Simulation summary

According to SevenNet-l3i5 (machine-learned potential), Hf1 O8 Ti2 Zr1 (space group Pmmm, No. 47) (remark: doubtful: the cell and its end members may not have kept one structure) has an energy of mixing from ZrTiO4 and HfTiO4 in the Pmmm structure of 1.218 meV/atom.